DFT results

Hf4TaSe10 in P-3m1, neutral Hf-on-Se antisite (site 3 of 5), 45-atom cell, from the pure elements by SevenNet-l3i5 (machine-learned potential) (remark: doubtful: it includes the strain energy of another functional's geometry) -> formation energy 3.31 eV
CsYIn₂Br₆ in R3, neutral yttrium-on-indium antisite (Y_In) (site 2 of 2), relative to the pure elements, supercell of 30 atoms by PBEsol -> formation energy -0.03 eV